Simulation summary

LAK run on N on O's site in a stack of monoclinic HfO2(010) between TiN(001) electrodes, 4.3 Å from the electrode's outer plane at interface 1, in the monoclinic HfO2, at a site bonded to 3 Hf, 9.4×10¹³ per cm² (remark: one site in one model; includes another atom's leaving its site; includes a wider rearrangement of the stack; another form of the defect shifts it differently; only its sign was checked against measurements) finished: change in n-type Schottky barrier height, ΔSBH_n (positive with rising EWF) = 0.89 eV
optB88-vdW on rev-vdW-DF2 geometries run on bare Mo(110), ordered monolayer of the thiol C4H10S (R-SH → RS* + ½ H2, R = butyl), 3.58 molecules per nm², 1 per cell (remark: this kind of calculation missed its lab check; such changes were mostly too negative; noisy by about 0.05 eV) finished: work function shift relative to the uncoated surface = -1.52 eV